Simulation summary

As measured, unstrained BaTiO3 (tetragonal, P4mm) has a smallest direct gap of 3.05 eV (single crystal, 298 K, from k^2 extrapolation, optical absorption edge). At the GW (G0W0 from PBEsol) level, rhombohedral BTO (R3m) (ε_[0001] = -2%, uniaxial) shows a calculated smallest valence-to-conduction band gap at the same k-point of 4.464 eV.
According to GW (G0W0 from PBE), orthorhombic ordered Si0.5Ge0.5 (Ama2) has a calculated smallest valence-to-conduction band gap at the same k-point of 0.897 eV.
According to HSE06@PBE, trigonal Sn6S5Se (P-3m1) (remark: doubtful: the gap is so narrow that the bands may be crossed or inverted) has a calculated smallest valence-to-conduction band gap at the same k-point of 0.144 eV.
Experimentally, CdTe (β, F-43m) has a band gap of 1.44 eV (300 K). According to r²SCAN0, cinnabar-phase cadmium telluride (remark: doubtful: the step to a band edge, which was taken from another method's bands, may not hold here) has a calculated smallest valence-to-conduction band gap at the same k-point of 1.812 eV.
Measurements on GaN (P63mc) find a band gap of 3.36 eV (300 K, direct). At the PBEsol level, hexagonal gallium nitride shows a calculated smallest valence-to-conduction band gap at the same k-point of 1.868 eV.
At the PBE0@PBE level, rhombohedral CaMgSeTe (R3m) shows a calculated smallest valence-to-conduction band gap at the same k-point of 3.282 eV.
According to HSE06, trigonal HfSSe (P3m1) has a calculated smallest valence-to-conduction band gap at the same k-point of 2.384 eV.
At the PBE+D3(BJ) level, rhombohedral niobium molybdenum oxide (Nb2Mo2O11) (R-3m) (cell parameters taken from V2Mo2O11) shows a calculated smallest valence-to-conduction band gap at the same k-point of 2.299 eV.